Simulation summary

Task: estimate the PBEsol result for Ti$_{2}$SiGe (C2/m, No. 12).
Answer: atomic volume 14.9 Å3/atom